r2SCAN+rVV10 predicts that the band of the O-H stretch of weakly hydrogen-bonded OH bonded to Hf and Si (one mode per cell) at the reacting site after the step Si-O-H* + HfCl4 → Si-O-HfCl3* + HCl (earlier: SiCl4 binds at O-H and loses Cl as HCl, then H2O replaces the grafted group's Cl with OH, releasing HCl (three times)) on Q³ α-cristobalite SiO2(101) surface (4.9 SiOH nm⁻²) (cell covering 1.6 square nanometres) (remark: such values missed their lab check in r2SCAN+rVV10; the product may have lower forms) has a harm. freq. of 3581 cm-1 and a harmonic band position after H → D exchange of 2608 cm-1.